We ran MACE-MPA-0 (machine-learned potential) on BaSrSb2O7 (Amm2) (remark: doubtful: the cell and its end members may not have kept one structure) and found that its mixing energy relative to Sr2Sb2O7 and Ba2Sb2O7 in the Cmcm structure is 6.086 meV atom⁻¹.